DFT results

an O vacancy with 2 N in place of 2 O beside it near the interface of amorphous La2O3 on amorphous SiO2, 0.5 Å into the amorphous La2O3 from interface 1
functional: HISS
remark: one site in one model; a metastable level in HSE06; the same calculation in HSE06 missed its lab check
transition level above valence band of amorphous La2O3 (+1/0): 1.29 eV